| formula | symmetry | functional | remark | excess enthalpy over a mechanical mixture of Pmmn YSCl and Pmmn YSeCl [meV/atom] |
|---|---|---|---|---|
| Cl2SSeY2 | Pmm2 | DFT (r2SCAN) | doubtful: it includes the strain energy of another functional's geometry | 10.02 |